First-principles data

ZnMgO2 (Pmc21, no. 26), substitutional Bi impurity at the Zn site (Bi_Zn), ordered alloy
functional: DD-RSH-CAM
Bi–O nearest-neighbour bond length for charge +3: 1.99 Å
Δr(Bi) from the lattice site, q = +3: 0.24 Å
Bi–O nearest-neighbour bond length for charge +2: 2.08 Å
Δr(Bi) from the lattice site, q = +2: 0.07 Å
Bi–O nearest-neighbour bond length for charge +1: 2.18 Å
Δr(Bi) from the lattice site, q = +1: 0.03 Å